First-principles data

| compound | symmetry | theory | Debye temperature from elastic constants [K] |
|---|---|---|---|
| ZrTa2NbB4 | Pmm2, no. 25 | GGA-PBEsol | 629.0 |
| ordered GaP0.5As0.25Sb0.25 | Pmm2, no. 25 | GFN1-xTB (tight binding) | 300.9 |